Computed values

When Sc2CoGa8 (P4/mmm) is calculated with r²SCAN, the colour CIELAB (L*) is 83, the colour CIELAB (a*) is -2, the colour CIELAB (b*) is 2 and the colour CIELAB (C*) is 3.
We ran r²SCAN on Y3CuAl3Ge2 (No. 189) and found that its colour CIELAB (L*) is 77, its colour CIELAB (a*) is 5, its colour CIELAB (b*) is -2 and its colour CIELAB (C*) is 5.
When Rh2TaIn (No. 47) is calculated with r²SCAN, the colour CIELAB (L*) is 75, the colour CIELAB (a*) is -2, the colour CIELAB (b*) is 3 and the colour CIELAB (C*) is 3.
When BaSr2MgO (No. 123) is calculated with r2SCAN+rVV10, the colour CIELAB (L*) is 66, the colour CIELAB (a*) is 1, the colour CIELAB (b*) is -5 and the colour CIELAB (C*) is 5.
When BaCu2Sb2 (No. 139) is calculated with r²SCAN, the colour CIELAB (L*) is 74, the colour CIELAB (a*) is 0.00, the colour CIELAB (b*) is 1 and the colour CIELAB (C*) is 1.
We ran r²SCAN on Sr2Zn4SnSi3 (P-4m2) and found that its colour CIELAB (L*) is 76, its colour CIELAB (a*) is 0.00, its colour CIELAB (b*) is -5 and its colour CIELAB (C*) is 5.
When YAu5 (P-62m) is calculated with r²SCAN, the colour CIELAB (L*) is 77, the colour CIELAB (a*) is 0.00, the colour CIELAB (b*) is 14 and the colour CIELAB (C*) is 14.
We ran r²SCAN on PdAuSb4 (No. 14) and found that its colour CIELAB (L*) is 83, its colour CIELAB (a*) is 0.00, its colour CIELAB (b*) is -2 and its colour CIELAB (C*) is 2.
We ran r²SCAN on Ac3AgHg2 (Cmmm) and found that its colour CIELAB (L*) is 83, its colour CIELAB (a*) is -1, its colour CIELAB (b*) is -2 and its colour CIELAB (C*) is 2.
We ran r²SCAN on Ti4VAu3 (P4/mmm) and found that its colour CIELAB (L*) is 77, its colour CIELAB (a*) is 2, its colour CIELAB (b*) is 2 and its colour CIELAB (C*) is 3.
We ran r²SCAN on Ta5NbW4 (No. 123) and found that its colour CIELAB (L*) is 76, its colour CIELAB (a*) is 3, its colour CIELAB (b*) is 1 and its colour CIELAB (C*) is 3.
We ran r²SCAN on Sc2NbCu (No. 123) and found that its colour CIELAB (L*) is 81, its colour CIELAB (a*) is -2, its colour CIELAB (b*) is 9 and its colour CIELAB (C*) is 9.
When Rh4ZnAl3 (No. 139) is calculated with r²SCAN, the colour CIELAB (L*) is 76, the colour CIELAB (a*) is 1, the colour CIELAB (b*) is 2 and the colour CIELAB (C*) is 2.
When LaIrInGa4 (No. 123) is calculated with r²SCAN, the colour CIELAB (L*) is 76, the colour CIELAB (a*) is 7, the colour CIELAB (b*) is 0.00 and the colour CIELAB (C*) is 7.
When TaRuAu (No. 107) is calculated with r²SCAN, the colour CIELAB (L*) is 81, the colour CIELAB (a*) is -3, the colour CIELAB (b*) is 0.00 and the colour CIELAB (C*) is 3.
We ran r²SCAN on RhPtGa2 (P4/mmm) and found that its colour CIELAB (L*) is 74, its colour CIELAB (a*) is 1, its colour CIELAB (b*) is 0.00 and its colour CIELAB (C*) is 1.
We ran r²SCAN on Y2Ni3Al9 (Cmcm) and found that its colour CIELAB (L*) is 80, its colour CIELAB (a*) is -1, its colour CIELAB (b*) is 1 and its colour CIELAB (C*) is 1.
When Ca2MgZnBi4 (No. 119) is calculated with r2SCAN+rVV10, the colour CIELAB (L*) is 71, the colour CIELAB (a*) is 0.00, the colour CIELAB (b*) is -14 and the colour CIELAB (C*) is 14.
We ran r²SCAN on La2PtCu4Ga3 (No. 115) and found that its colour CIELAB (L*) is 80, its colour CIELAB (a*) is 3, its colour CIELAB (b*) is 6 and its colour CIELAB (C*) is 7.
When SrRh2IrGa4 (No. 166) is calculated with r²SCAN, the colour CIELAB (L*) is 77, the colour CIELAB (a*) is -5, the colour CIELAB (b*) is 10 and the colour CIELAB (C*) is 11.
We ran r²SCAN on Sc3MgPd4 (No. 166) and found that its colour CIELAB (L*) is 72, its colour CIELAB (a*) is 2, its colour CIELAB (b*) is 17 and its colour CIELAB (C*) is 17.
We ran r2SCAN+rVV10 on TeSe (No. 59) and found that its colour CIELAB (L*) is 70, its colour CIELAB (a*) is -2, its colour CIELAB (b*) is 6 and its colour CIELAB (C*) is 6.
We ran r²SCAN on UFeGeN (No. 129) and found that its colour CIELAB (L*) is 73, its colour CIELAB (a*) is 0.00, its colour CIELAB (b*) is 0.00 and its colour CIELAB (C*) is 0.00.
When LaRh2GaP (No. 129) is calculated with r²SCAN, the colour CIELAB (L*) is 72, the colour CIELAB (a*) is 4, the colour CIELAB (b*) is -2 and the colour CIELAB (C*) is 4.
We ran r²SCAN on MnRhCuSn (F-43m) and found that its colour CIELAB (L*) is 72, its colour CIELAB (a*) is 5, its colour CIELAB (b*) is 0.00 and its colour CIELAB (C*) is 5.
When MgCoPd6 (No. 123) is calculated with r²SCAN, the colour CIELAB (L*) is 83, the colour CIELAB (a*) is 2, the colour CIELAB (b*) is 1 and the colour CIELAB (C*) is 2.
We ran r²SCAN on YAuZnGa2 (I-4m2) and found that its colour CIELAB (L*) is 74, its colour CIELAB (a*) is 4, its colour CIELAB (b*) is 0.00 and its colour CIELAB (C*) is 4.
We ran r²SCAN on NpAl3 (No. 221) and found that its colour CIELAB (L*) is 79, its colour CIELAB (a*) is -2, its colour CIELAB (b*) is 0.00 and its colour CIELAB (C*) is 2.
We ran r2SCAN+rVV10 on Ba4IrAuI2 (No. 10) and found that its colour CIELAB (L*) is 53, its colour CIELAB (a*) is 3, its colour CIELAB (b*) is -7 and its colour CIELAB (C*) is 7.
We ran r2SCAN+rVV10 on Y4BiAs2Se (P2/m) and found that its colour CIELAB (L*) is 63, its colour CIELAB (a*) is 1, its colour CIELAB (b*) is -2 and its colour CIELAB (C*) is 2.
We ran r²SCAN on LaNiAl3 (No. 107) and found that its colour CIELAB (L*) is 77, its colour CIELAB (a*) is 3, its colour CIELAB (b*) is -1 and its colour CIELAB (C*) is 3.
When TiNb2B4 (No. 71) is calculated with r²SCAN, the colour CIELAB (L*) is 77, the colour CIELAB (a*) is 2, the colour CIELAB (b*) is 3 and the colour CIELAB (C*) is 4.